First-principles data

PBEsol on r2SCAN+rVV10 geometries run on bulk tetragonal (P42/nmc) ZrO2, clamped to the polar phase's lattice in its (100) plane, pseudocubic indices, fourfold axis in the plane along the polar phase's long axis (remark: not checked against measurements) finished: energy relative to the polar phase at that lattice = 36 meV per formula unit